When the (010) face of SrLaAlO₄ (strontium lanthanum aluminate) (Cmcm, no. 63) is calculated with r2SCAN, the specific surface energy is 0.86 J/m². We ran r2SCAN on the (111) surface of Mn3Ru13 (Amm2) and found that its specific surface energy is 2.36 J/m². We ran r2SCAN on the (101̄) face of MnAu₃Al (P2₁/m, no. 11) and found that its specific surface energy is 1.04 J/m². We ran r2SCAN on the (101̄4) face of SrGaGe (P6₃/mmc, no. 194) and found that its specific surface energy is 0.59 J/m².